Calculated properties

We ran HSE06 hybrid DFT on the Li<sub>Zn</sub>-Va<sub>Zn</sub> complex in wurtzite ZnO (charge -1, spin 1, about C1 symmetry) and found that its total spin population on the Li atoms is 0.00 electrons, its total spin population on the O atoms is 1.98 electrons and its total spin population on the Zn atoms is 0.03 electrons.